Simulation summary

Task: estimate the HISS result for Pt4LaSr (space group C2/m).
Answer: N(E) within ~0.4 eV of E_F 0.488 states/eV per atom

Task: estimate the DFT-r2SCAN result for Au5Lu (space group F-43m).
Answer: calculated electronic band gap 0.00 eV

Task: estimate the DFT-r2SCAN result for CuGeF6 (space group P-1) (-0.5% equibiaxial strain in (001)).
Answer: lowest zone-center optical phonon frequency (negative if imaginary) 121.5 cm-1

Q: What does DFT-PBEsol give for AlPtRhTi (space group I-4m2) (in the TiCoPtAl lattice)?
A: The average band velocity magnitude at E_F is 3.034 10⁵ m/s.

Task: estimate the HISS result for RuNa2I6 (space group R-3).
Answer: calculated electronic band gap 1.43 eV

Task: estimate the SevenNet-0 (machine-learned potential) result for LaCu (space group Cmcm) (remark: doubtful: it relaxed to a cell whose proportions differ from the given one's by over 8%).
Answer: lowest zone-center optical phonon frequency (negative if imaginary) 51.31 cm-1

Q: What does EAM (force field) give for Cu3PdNi4 (space group R-3m)?
A: The Voigt–Reuss–Hill shear modulus is 62.38 GPa, the Young's modulus (Voigt–Reuss–Hill average) is 162.4 GPa, the elastic tensor component C11 is 242.4 GPa, the elastic tensor component C12 is 94.49 GPa, the elastic tensor component C13 is 75.00 GPa and the elastic tensor component C33 is 257.1 GPa.

Task: estimate the DFT-PBEsol result for TaNbPd2 (space group P4/mmm).
Answer: N(E) within ~0.2 eV of E_F 0.765 states/eV per atom, Voigt–Reuss–Hill shear modulus 83.07 GPa, Young's modulus (Voigt–Reuss–Hill average) 221.5 GPa, elastic tensor component C11 271.2 GPa, elastic tensor component C12 228.5 GPa and elastic tensor component C13 159.3 GPa

Q: What does DFT-PBEsol give for BaPtSb2 (space group P2/m) (remark: without LO-TO splitting)?
A: The top zone-centre optical mode is 183 cm-1.

Task: estimate the DD-PBE0 result for HgCs2Te (space group Fm-3m).
Answer: calculated E_g (direct) 2.815 eV

Q: What does GAM give for Bi3AuPt (space group P21/m) (remark: doubtful: it relaxed to a cell whose proportions differ from the given one's by over 8%)?
A: The calculated electronic band gap is 0.00 eV.

Task: estimate the DFT (LDA) result for Al3GaN2Sb2 (space group Cmm2) (remark: without LO-TO splitting).
Answer: top zone-centre optical mode 750 cm-1